Simulation summary

With DFT-PBE, we obtain for CN2Ti3(10-10) surface (P-3m1, trigonal) (film thickness 10.5 Å) a specific surface energy of 2.94 J m⁻².
With DFT (LDA), we obtain for AlAsIn2P2(11-20) surface (P3m1, trigonal) (film thickness 4.2 Å) (remark: doubtful: it includes the strain energy of another functional's geometry) a specific surface energy of 0.62 J m⁻².
Calculations on anatase-type O2Sn(001) surface (I4_1/amd, tetragonal) (film thickness 5.2 Å) with DFT-PBE yield a specific surface energy of 1.37 J m⁻².
With rev-vdW-DF2, we obtain for the (110) surface of Ta2MoCo (Fm-3m) (4.5 Å film) (remark: doubtful: it includes the strain energy of another functional's geometry) a specific surface energy of 2.69 J m⁻².
Calculations on the (100) surface of Cd2ZnS3 (I-4m2) (8.1 Å film) with r²SCAN+D3(BJ) (remark: doubtful: it includes the strain energy of another functional's geometry) yield a specific surface energy of 0.58 J m⁻².
With DFT-PBE, we obtain for NTa(10-10) surface (P6_3/mmc, hexagonal) (film thickness 7.6 Å) a specific surface energy of 2.18 J m⁻².
With DFT-PBE, we obtain for CrMo2N4V(11-20) surface (P-3m1, trigonal) (film thickness 4.2 Å) (remark: doubtful) a specific surface energy of 2.33 J m⁻².
Calculations on AgCuIn4(100) surface (I422, tetragonal) (film thickness 13.7 Å) with DFT-PBE (remark: doubtful) yield a specific surface energy of 0.49 J m⁻².
With SevenNet-l3i5 (machine-learned potential), we obtain for Ni(001) surface (film thickness 3.5 Å) a specific surface energy of 1.98 J m⁻². Measurements on Ni (Fm-3m) find a mean surface energy of 2.28 J/m².
Calculations on the (11-20) surface of hcp Ag (P63/mmc) (7.2 Å film) with PET-OMat-S (machine-learned potential) yield a specific surface energy of 0.84 J m⁻². When Ag (Fm-3m) is measured, the mean surface energy is 1.14 J/m².
With DFT-PBEsol, we obtain for the (11-20) surface of ScGa3C3 (P-6m2) (6.9 Å film) a specific surface energy of 0.24 J m⁻².
Calculations on ordered Cd0.5Zn0.5O(010) surface (Cm, monoclinic) (film thickness 6.8 Å) with DFT-r2SCAN yield a specific surface energy of 0.95 J m⁻².
With SevenNet-l3i5 (machine-learned potential), we obtain for the (11-20) surface of MgBeO2 (P3m1) (10.5 Å film) a specific surface energy of 0.42 J m⁻².
Calculations on ordered In0.2Ga0.4Al0.4Sb(100) surface (Imm2, orthorhombic) (film thickness 6.7 Å) with PET-OMAD-S+D3(BJ) (machine-learned potential) yield a specific surface energy of 0.78 J m⁻².
Calculations on Pb2Ru(100) surface (P4_2/mnm, tetragonal) (film thickness 13.5 Å) with r²SCAN+SOC (remark: doubtful: it includes the strain energy of another functional's geometry) yield a specific surface energy of 1.05 J m⁻².
Calculations on the (11-20) surface of ZnGeN2 (R3m) (6.4 Å film) with DFT-PBE yield a specific surface energy of 1.08 J m⁻².